First-principles data

(10-14) NiCl2 with one additional NiCl2 unit, added Ni atom (originally bonded to 4 Cl) carrying 1 OCH3 (the surface has 1 Cl fewer), cell area 1.44 nm² | r²SCAN+rVV10 | Bader charge of the Ni atom 1.08 e | combined Bader charge of the ligands -0.56 e | Δz of the Ni atom (positive outward) 0.79 angstrom | length of the shortest bond between Ni and a surface atom 2.13 angstrom | number of surface atoms still bonded to the Ni atom 2
luzonite Ga0.75Al0.25As [P-43m], interstitial Ni atom, ordered phase of the alloy | r²SCAN | nickel Bader net charge at a total defect charge of +1 0.04 e | nickel Bader net charge at a total defect charge of 0 -0.17 e
ordered Mg0.75Cd0.25Te [P-43m], Ni atom occupying a Cd lattice site, ordered phase of the alloy | r²SCAN+rVV10 | nickel Bader net charge at a total defect charge of +1 0.45 e | nickel Bader net charge at a total defect charge of 0 0.52 e | nickel Bader net charge at a total defect charge of -1 0.28 e